Calculated properties

DD-PBE0 on HSE06 geometries predicts that Nb at the Zr position next to Cl at the O position in baddeleyite (ZrO2) (charge +1, spin 1/2, on the O site with 3 Zr at a mean 2.09 Å, about C1 symmetry, nucleus: Zr with 7 O at 2.04 to 2.26 Å, 3.35 Å from the atom with the most spin) (remark: hardly checked against measurements for such a metal; the isotropic part lacks core polarization) has an axial ⁹¹Zr hyperfine coupling b (A∥ = a + 2b) of 0.59 MHz.
r2SCAN on HSE06 geometries predicts that La at the Zr position next to F at the O position in HfZrO4 [Pc] (polar orthorhombic phase, Hf and Zr in alternate (001) planes, charge -1, spin 1/2, on the O site with 1 Hf and 2 Zr at a mean 2.11 Å, about C1 symmetry, nucleus: Zr with 6 O at 2.11 to 2.42 Å and 1 F at 2.17 Å, with the most spin) (remark: hardly checked against measurements for such a metal; this charge is never the stable one; the orbital term is left out, and may be large; the isotropic part lacks core polarization; in a test radical the isotropic part was over 25% off the all-electron value) has an axial ⁹¹Zr hyperfine coupling b (A∥ = a + 2b) of -10.4 MHz.